DFT results

Calculations on an O vacancy in the near-interface region of SiO₂ on polar-face Al₀.₂₅Ga₀.₇₅N (5.9 Å into the amorphous SiO2 from interface 1, the metal face, (0001), of Al0.25Ga0.75N against SiO2, total charge 0, reaction: among the atoms of Si-Si + a free H atom, a step that forms Si-H) with LC-ωPBE (remark: one path at one site in one model; the start was held apart, and is no minimum; not checked against measurements) yield a reaction energy ΔEr (EFS − EIS) of -3.35 eV.